[LDA] Al1 As4 Ga3 in Amm2, No. 38: computed Eg = 0.68 eV [expt.: Ga0.75Al0.25As (alloy, F-43m): band gap 1.81 eV (film, 300 K, direct, reflectivity)]
[BLYP+U] cubic MoO3, in the ReO3 lattice: computed Eg = 0.23 eV [expt.: unstrained MoO3 (Pnma): optical gap 3.05 eV (approximate)]
[SevenNet-0 (machine-learned potential)] Ge1 N4 Sn2 in Pm, No. 6: bulk modulus B0 = 94 GPa
[mBJ] As1 Ga1 In1 Sb1 in R3m, No. 160, pressure: 2 GPa: computed Eg^dir = 0.557 eV
[Stillinger-Weber (force field)] Cd2ZnSe3 in P3m1: G_VRH = 30.11 GPa, aggregate Young's modulus Y (VRH) = 77.00 GPa, C11 = 107.9 GPa, C12 = 39.79 GPa, C13 = 32.85 GPa, C33 = 96.35 GPa
[GGA-PBEsol] Mg4CePtAg2 in R-3m, -1.5% uniaxial strain along [11-20] (remark: doubtful): electronic DOS in a window of about ±0.2 eV centered on the Fermi energy = 1.583 states/eV per atom
[GGA-PBEsol] Ge1 Ni4 Si3 Ti4 in Pm, No. 6, pressure: 16 GPa: average volume per atom = 12.1 Å³ per atom
[SevenNet-l3i5 (machine-learned potential)] LaYTa2O8 in C2, -0.8% biaxial strain in the (100) plane: average volume per atom = 13.2 Å³ per atom
[EAM (force field)] Cu1 W1 in R-3m, No. 166, ε_biax = -0.75% in the (0001) plane: energy relative to the unstrained structure = 1.738 meV/atom, average of the two in-plane principal stresses (tension taken as positive) = -2.476 GPa
[revPBE] B2 Co1 Mo1 W1 in Cmmm, No. 65 (remark: doubtful: it includes the strain energy of another functional's geometry): ΔEf = -0.39 eV per atom
[PBE+D3(BJ)] Ga4 In4 S1 Se7 in Pm, No. 6, -1.2% uniaxial deformation along [010]: conduction-band effective mass = 0.10 m_0
[GGA-PBEsol] Al1 In1 N2 in Cmmm, No. 65, in the ScInN2 lattice (remark: without LO-TO splitting): highest optical phonon frequency at Γ = 601 cm^-1
[GGA-PBEsol] Ge1 Si1 in I-4m2, No. 119: ΔEf = 0.22 eV per atom
[PET-MAD-S 1.6+D3(BJ) (machine-learned potential)] Hf2 O6 Sn1 in P-3m1, No. 164, pressure: 10 GPa (remark: without LO-TO splitting): highest optical phonon frequency at Γ = 628 cm^-1
[GGA-PBE] Co13 Lu5 Mn6 in R-3m, No. 166: ΔEf = -0.08 eV per atom
[PET-OMat-S (machine-learned potential)] Co1 Fe2 Pd1 in P-6m2, No. 187: G_VRH = 33.35 GPa, aggregate Young's modulus Y (VRH) = 92.17 GPa, C11 = 165.3 GPa, C12 = 115.4 GPa, C13 = 88.65 GPa, C33 = 265.3 GPa